Calculations on a Zn atom (neighbours O at 1.88, 1.89 and 1.94 Å; nearest metal Zn at 2.84 Å; 2.19 Å from the defect) at an O vacancy (charge +2; the missing O was bonded to 2 In and 2 Zn; nearest metals Zn at 2.2 Å, In at 2.4 Å, In at 2.4 Å, Ga at 3.0 Å and Zn at 3.5 Å) in amorphous InGaZnO4 with HSE06 on r²SCAN geometries (remark: such values missed their lab check; a learned potential made the glass; includes a lasting rearrangement of the glass) yield a nuclear quadrupole coupling constant C_Q of ⁶⁷Zn of 51.5 MHz and an asymmetry ηQ of the quadrupole coupling tensor of 0.06.
With HSE06 on r²SCAN geometries, we obtain for a Zn atom (bonded to 4 O at 1.93 to 2.05 Å) (the higher in coupling of 2 such) in amorphous indium gallium zinc oxide with an atomic ratio of In:Ga:Zn = 1:1:2 (pristine structure from quench run 5) (remark: such values missed their lab check; a learned potential made the glass) a nuclear quadrupole coupling constant C_Q of ⁶⁷Zn of 26.6 MHz.